First-principles data

Compound & Space group & Functional & Frequency ω of the strongest infrared-active mode [cm⁻¹] & Infrared intensity I_IR of the strongest IR-active phonon [km/mol] & Total infrared absorption intensity [km/mol] & max. polar LO freq. [cm⁻¹] \\
\hline
TlDyTe2 & R-3m & r²SCAN+rVV10 and r²SCAN & 106 & 511 & 760 & 161 \\
Cu2O5Sr3 & Immm & PBEsol+U & 525 & 1328 & 5794 & 569 \\
Cu3Mo2O9 & Pnma & r²SCAN and HSE06 & 693 & 1740 & 9639 & 1013 \\
copper indium diselenide & I-42m & r²SCAN+rVV10 and r²SCAN & 185 & 251 & 442 & 306 \\